Simulation summary

crystal  space group  theory  remark  result
Al4As2InSb3  I-4m2, no. 119  DFT (r2SCAN)  -  directionally averaged hole effective mass (harmonic mean) 0.198 m0
AsIn2P  Cm, no. 8  DFT-PBEsol  doubtful: the gap is so narrow that the bands may be crossed or inverted  calculated VBM–CBM gap 0.12 eV